First-principles data

CePtAl2 (No. 63) | r2SCAN | electric field gradient Vzz at Al: 2.49 ×10²¹ V/m² | electric field gradient asymmetry η at the aluminum nucleus: 0.20 | unsigned quadrupole coupling constant (QCC) of Al: 8.82 MHz | highest Al NQR frequency: 2.63 MHz
La2ScIr4As3 (No. 115) | r2SCAN | mean atoms-in-molecules (AIM) basin volume for La: 20.2 Å³ | mean atoms-in-molecules (AIM) basin volume for Sc: 10.6 Å³ | mean atoms-in-molecules (AIM) basin volume for Ir: 21.8 Å³ | mean atoms-in-molecules (AIM) basin volume for As: 17.4 Å³